{"formula": "rhombohedral Bi3 Pd2 Ru1", "sg": "#167", "xc": "PBEsol", "ρ [g/cm³]": 12.12, "mean distance to the closest neighbouring atom [Å]": 2.752, "a-axis lattice constant [Å]": 7.282, "unit-cell parameter c [Å]": 16.84, "average nearest-neighbor distance around Ru (CN = 8) [Å]": 2.794}
{"formula": "monoclinic Al10 C3 Ga2", "sg": "#5", "xc": "PBE", "ρ [g/cm³]": 2.515, "mean distance to the closest neighbouring atom [Å]": 2.086, "a-axis lattice constant [Å]": 12.55, "unit-cell edge length b [Å]": 7.571, "unit-cell parameter c [Å]": 7.397, "angle between the a and c axes of the conventional cell [deg]": 123.2}